Compound  Symmetry  System  Method  Remark  Result
gas-phase proton-transfer reaction Ta(CH3O)2Br3 + CH3OH → Ta(CH3O)3Br2 + HBr  -  -  ωB97X-D3(BJ)  -  activation entropy at 298 K and 1 bar (from separated reactants, singlet path) -169.6 J/(mol K); zero-point contribution to the activation enthalpy (from separated reactants, singlet path) -8.5 kJ/mol
an intermediate of the gas-phase ligand exchange BBr3 + BCl3 → BBr2Cl + BBrCl2  -  singlet, with both the old and the new bonds  ωB97M-V//ωB97X-D3(BJ)  not checked against measurements  enthalpy at 298 K relative to the separated reactants 57.4 kJ/mol
3C-SiC (F-43m) with Be on 6.25% of the Si sites (3.0×10²¹ cm⁻³)  -  periodic array of neutral dopants, at the undoped r2SCAN lattice, site symmetry -43m, no spin-orbit coupling  r2SCAN  not checked against measurements; another form is close in energy, and other methods may prefer it; one dopant per cell can't show mixed charge states  number of free holes per dopant 2
4H-silicon carbide  -  Mg_Si-As_Si associate, 4H polytype, charge 0, spin 1/2, on the quasi-cubic site of Si and the quasi-cubic site of Si, about C1 symmetry, nucleus: C with 3 Si at 1.85 to 1.87 Å and 1 Mg at 2.17 Å, with the most spin  r²SCAN on HSE06 geometries  in a test radical the isotropic part was over 25% off the all-electron value  isotropic ¹³C hyperfine coupling a 80.5 MHz; axial ¹³C hyperfine coupling b (A∥ = a + 2b) 50.5 MHz
wurtzite GaN  P63mc  Ca on Ga's site next to F on N's site, charge +1, atom: N with 3 Ga at 1.89 to 1.90 Å and 1 Ca at 2.21 Å, 2.2 Å from the defect  PBEsol ΔSCF on r²SCAN geometries  such values missed their lab check  core-level N 1s binding-energy shift (relative to the perfect crystal) -0.56 eV
carbon-bridged OSG (SiCOH) with bridging CH2:O = 1:3 (model Si32C16O48H32)  -  reaction Si-C + CH3OH → Si-OCH3 + H-C of one molecule with one Si-C bond, at one 1.86 Å bond picked for a low transition state, with the attacked Si bonded to 3 O and 1 C, and the leaving C to 2 H and 2 Si at angles of 110°, 110° and 112° to the bond, in the product  r²SCAN+rVV10  the glass is a bond-switching model  Bader charge of the attacked Si 3.26 e; Bader charge of the leaving C -0.69 e; Bader charge of the molecule's O -1.41 e; Bader charge of the transferred H 0.04 e
inward diffusion of B at the Rh(100) surface  -  1.7 B atoms/nm², from its most stable site on the surface to that up to 2.15 Å deep  BEEF-vdW + harmonic transition-state theory on rescaled rev-vdW-DF2 geometries and vibrations  not checked against measurements  log10 of the rate constant in s⁻¹ (200 °C) 0.9; log10 of the rate constant in s⁻¹ (300 °C) 3.1; log10 of the rate constant in s⁻¹ (400 °C) 4.6
(101) surface of α-cristobalite SiO2 with a single-silanol density of 4.9 nm⁻²  -  O atom (in C10H10LaO3; bonded to O and C; one of 2 alike) of the adsorbed product of the step O-La(C5H5)2* + O3 → O-La(C5H5)(C5H5O3)* (earlier: LaCp3 binds at O-H and loses Cp as CpH), coverage 0.61 per nm²  r²SCAN ΔSCF on r²SCAN+rVV10 geometries  not checked against measurements; the product may have lower forms  initial-state part of the O 1s shift (relative to O bonded to O in gaseous O3) -1.48 eV
amorphous In-Zn-O with In:Zn = 2:1  -  O atom (bonded to 2 In and 2 Zn; 3.17 Å from the defect) at an O vacancy holding two H (charge 0; as two H on metals; the missing O was bonded to 4 In; nearest metals In at 1.7 Å, In at 2.4 Å, In at 2.4 Å, In at 2.8 Å and Zn at 3.7 Å)  LAK on r²SCAN geometries  such values missed their lab check; a learned potential made the glass; includes a lasting rearrangement of the glass  quadrupole coupling C_Q of ¹⁷O 1.84 MHz
molybdenite (molybdenum disulfide)  P63/mmc  Ti_Mo, net spin 0 μB at charge 0 and 1 μB at charge -1  DD-r²SCAN  -  transition level above valence band (0/-1) 0.19 eV; transition level below conduction band (0/-1) 1.18 eV
reaction Ni(Me-amd)* + H* → Ni* + HMe-amd* on Al-terminated Ni2Al3(10-11)  -  HMe-amd: N,N'-dimethylacetamidine, Me-amd: N,N'-dimethylacetamidinate  RPBE//rev-vdW-DF2  this method puts whole depositions too far uphill  reaction energy (each species adsorbed separately) 0.43 eV
(001)-oriented anatase TiO2 after surface hydroxylation (4.7 × 10¹⁴ terminal OH groups/cm²)  -  Ti atom (in I2Ti; bonded to 2 I, and to 2 O of the surface) of the adsorbed product of the step O-H* + O-TiI3* → (O)2TiI2* + HI (earlier: TiI4 binds at O-H and loses I as HI), coverage 0.78 per nm²  HSE06 ΔSCF on r²SCAN+rVV10 geometries  its lab check passed, but had no case like this; the real surface's full reconstruction is left out; the product may have lower forms; less sure for a transition metal in a compound  core-level Ti 2p3/2 binding-energy shift (relative to the substrate's own line) -1.24 eV
pristine bixbyite-type In2O3(111)  -  Cl atom (bonded to 2 In of the surface) of reacted BCl3 (split into BCl2 (on O) and Cl (on In)), coverage 0.56 per nm²  r²SCAN on r²SCAN+rVV10 geometries  other products may be lower  Bader charge of Cl (ground state) -0.67 e; Bader charge of Cl (with the core hole, counting its charge) 0.02 e; adsorbate's gain of Bader electrons with the core hole (which overstates the charge transfer) 0.28
interstitial O atom in the vicinity of the a-HfO2/a-SiO2 interface  -  6.0 Å into the amorphous HfO2 from interface 1, bonded to 2 O at charge +2, bonded to 3 Hf at charge -2  HSE06  one site in one model; a metastable level; includes a wider rearrangement of the stack; the defect moves or rebonds away from this site; not converged with the cell's size; its depth differs with its charge; this method missed its lab check  transition level above valence band of amorphous HfO2 (+1/-2) 1.45 eV; transition level above valence band of amorphous HfO2 (0/-1) 1.76 eV; transition level below conduction band of amorphous HfO2 (0/-1) 3.79 eV; transition level above valence band of amorphous SiO2 (0/-1) 2.50 eV; transition level below conduction band of amorphous SiO2 (0/-1) 4.98 eV; transition level above valence band of amorphous HfO2 (-1/-2) 1.18 eV
Ru(CH2CHCHCH2)(PhEt) adsorbed on Ru(0001) precovered with 0.6 PhEt per nm²  -  1.59 nm² cell, PhEt: ethylbenzene  optB88-vdW//rev-vdW-DF2  the same calculation in rev-vdW-DF2 missed its lab check on clean surfaces; a bond is so stretched that an adsorbate may be little more than its pieces  adsorption energy (negative if bound) -3.10 eV; change in adsorption energy from the clean surface (positive if weaker) 0.31 eV
Si(110):H with one H per top Si  -  etch step (*Si)(*SiH)Si(OH)2 + OH(g) → (*SiH)Si(OH)3 + *Si• (OH• breaking the Si-Si back bond; once the site has reacted with 1 H2O), 1.25 nm² cell  rev-vdW-DF2//r²SCAN+rVV10  not checked against measurements  reaction energy (from the separated reactants to the product) -3.57 eV
H2 adsorbed on the CH3-precovered Al-terminated Al3Ti(110) surface (8.6 CH3/nm²)  -  1.4 nm² cell  rev-vdW-DF2  this method missed its lab check on clean surfaces; the layer has a lower arrangement that the search missed; the layer is metastable  adsorption energy (negative if bound) -0.06 eV; change in adsorption energy from the clean surface (positive if weaker) -0.01 eV
a free-standing (-111) film of 6 cation layers cut from monoclinic (P21/c) Hf0.5Zr0.5O2  -  Hf and Zr in alternate planes, bare, doped with 2 Ga for Hf and 1 O vacancy per 44 Å² cell, dopants in the second cation layer  one-shot HSE06 on r²SCAN+rVV10 orbitals and geometries  not checked against measurements; includes a move of the O vacancy to the surface; the k-mesh can miss a band edge  ionisation energy (face near the dopants) 7.51 eV; ionisation energy (far face) 7.57 eV; electron affinity (face near the dopants) 2.33 eV; electron affinity (far face) 2.39 eV; calculated band gap (counting any surface states) 5.18 eV
amorphous In-Ga oxide (In:Ga = 1:5)  -  O atom (bonded to 1 In and 2 Ga; 2.94 Å from the defect) at an O vacancy holding one H (charge -1; as H on metal; the missing O was bonded to 1 In and 2 Ga; nearest metals Ga at 1.6 Å, In at 1.7 Å, Ga at 2.2 Å, Ga at 3.3 Å and In at 3.4 Å)  LAK on r²SCAN geometries  such values missed their lab check; a learned potential made the glass; metals trap two of the electrons, and in HSE06 such forms are almost never as stable as charge +1; includes a lasting rearrangement of the glass  quadrupole coupling C_Q of ¹⁷O 4.40 MHz
clean Al(111)  -  ordered monolayer of the phosphonic acid C6H7O3P (R-PO(OH)2 → RPO3* + H2, R = phenyl)  BEEF-vdW on rev-vdW-DF2 geometries  not checked against measurements; a thicker slab binds a little more weakly; a small difference, which magnifies errors  reaction energy per added molecule (on going from 3.63 to 4.15 per nm², negative if favourable) -2.8 eV
cubic gallium phosphide  -  Ga_P, charge +1, spin 3/2, about Td symmetry, nucleus: Ga with 3 P at 2.34 Å and 1 Ga at 2.54 Å, 2.54 Å from the atom with the most spin, mean of 4 alike  DD-PBE0 on HSE06 geometries  the ground state is unsure  net spin on the atom (in its Voronoi cell) 0.213 electrons
the aqueous conversion of [Ca(C2HO4)(H2O)6]⁺ (dodecahedral, singlet, ligand bound by 2 carboxyl O, protonated at carboxyl O) to [Ca(C2HO4)(H2O)7]⁺ (dodecahedral, singlet, ligand bound by 1 carboxyl O, protonated at carboxyl O)  -  balanced by liquid water; ligand, in any protonation state: oxalate  ωB97M-V/SMD//B3LYP-D4 with 12 explicit outer waters and a learned potential's vibrations  not checked against measurements; unsure by about 10 kJ/mol  standard Gibbs energy change at 25 °C 13.0 kJ/mol
β-Ga2O3  C2/m  Fe on Ga's site next to Ge on Ga's site, in its lowest form at each charge  HSE06  the supercell may bias an open shell's anisotropy; not checked against measurements  change in formation energy at a hydrostatic volume change of -1.5% (charge 0) 64 meV; change in formation energy at a hydrostatic volume change of +1.5% (charge 0) -66 meV; change in formation energy at -2% biaxial strain in the (001) plane (charge 0) 136 meV; change in formation energy at +2% biaxial strain in the (001) plane (charge 0) -160 meV; change in formation energy at -1% strain under uniaxial stress along [100] (charge 0) 17 meV; change in formation energy at +1% strain under uniaxial stress along [100] (charge 0) -18 meV
Ga3AlP4  P-43m  vanadium (V, which isn't a vacancy) on Al's site, an ordered alloy  r2SCAN  -  unpaired electrons (charge +1) 1; unpaired electrons (charge 0) 2; unpaired electrons (charge -1) 3; local moment on the V atom (charge +1, in its PAW sphere) 1.14 μB; local moment on the V atom (charge 0, in its PAW sphere) 1.84 μB; local moment on the V atom (charge -1, in its PAW sphere) 2.26 μB